Computed values

Mg<sub>3</sub>Sb<sub>2</sub>P<sub>4</sub> [P-43m, no. 215] by PBEsol -> lattice constant a 6.107 Å, density 3.210 g/cm³, mean distance to the nearest neighbour 2.637 Å, mean distance from Sb to its 4 nearest neighbours 2.645 Å